- Ta₆AlGe [C2]: GGA-PBE energy of formation -0.17 eV/atom
- Mg₂PdAg [Fm3̄m]: GGA-PBE energy of formation -0.48 eV/atom
- La₂Pt₂GeSi₅ [P4mm]: r²SCAN energy of formation -0.86 eV/atom
- RbInSnI₆ [Imma]: r²SCAN+rVV10 energy of formation -0.69 eV/atom
- NaLiFe₂F₆ [Pc]: r²SCAN energy of formation -2.62 eV/atom
- Pa2GeAsTe2 [P42/mmc]: GGA-PBEsol energy of formation -0.86 eV/atom
- Na₂Ga₂Sb₂O₇ [P3̄]: GGA-PBE energy of formation -1.64 eV/atom
- ZrS₂ [Pnnm]: GGA-PBE energy of formation -1.45 eV/atom; vs experimental value: ZrS2 (P-3m1): formation enthalpy = -135.3 kcal/mol (298 K)
- ZrI₃ [P6₃/mcm]: r²SCAN+rVV10 energy of formation -1.11 eV/atom; vs experimental value: formation enthalpy = -431 kJ/mol (hexagonal)
- LuCu₅S₄ [Pmc2₁]: r²SCAN energy of formation -0.70 eV/atom
- LaAcAg₂Sb₄ [Cm]: r²SCAN+rVV10 energy of formation -0.84 eV/atom
- CuFeO(AsO4) [Pnma]: r²SCAN energy of formation -1.29 eV/atom
- LiCoPO4 [Cc]: r²SCAN+U energy of formation -2.26 eV/atom
- RbGd₂F₇ [Cmcm]: GGA-PBE energy of formation -3.78 eV/atom
- ReO3Cl [Immm]: r²SCAN+rVV10 energy of formation -1.42 eV/atom
- CaIrBO₅ [C2/c]: r²SCAN energy of formation -2.00 eV/atom
- NbO-type MoN: GGA-PBE energy of formation -0.36 eV/atom; vs experimental value: MoN (phase not stated): formation enthalpy = -17 kcal/mol, or -0.369 eV/atom
- Cu2ZnTiSe4 [I-4]: r²SCAN+rVV10 energy of formation -0.69 eV/atom
- LiBF4 [R-3]: r²SCAN+rVV10 energy of formation -3.17 eV/atom; vs experimental value: LiBF4 (P3121): formation enthalpy = -1876 kJ/mol, or -3.241 eV/atom (298 K)
- Y₃ScO₆ [R3]: r²SCAN energy of formation -3.81 eV/atom
- BaAl₂As₂O₇ [R32]: r²SCAN energy of formation -2.54 eV/atom
- HfIrBe [P6̄2m]: GGA-PBEsol energy of formation -0.81 eV/atom
- CaNiSn [P213]: r²SCAN energy of formation -0.40 eV/atom
- NpIrPtGaSi [P4/nmm]: r²SCAN energy of formation -1.03 eV/atom